rev-vdW-DF2 predicts that CH3N(C)CH2* dissociation into CH3NC* and CH2* on Mo(110) has a N-C bond length in the transition state (breaking bond) of 1.93 Å, a magnitude of the imaginary vibrational wavenumber at the saddle point, slab kept rigid of 479 1/cm, a net Bader charge on the adsorbate in the activated complex of -1.36 e and a zero-point energy correction to the forward activation energy of -0.12 eV.
rev-vdW-DF2 gives the surface reaction CH2NC_ads → CH2_ads + CN_ads at the Al/Co-terminated (110) surface of CoAl (remark: the program warned about an electronic state; the barrier may be far too high, as the path may not begin at the reactant's lowest pose) a N-C bond length in the transition state (breaking bond) of 1.79 Å, a magnitude of the imaginary vibrational wavenumber at the saddle point, slab kept rigid of 427 1/cm, a net Bader charge on the adsorbate in the activated complex of -1.24 e and a zero-point energy correction to the forward activation energy of -0.07 eV.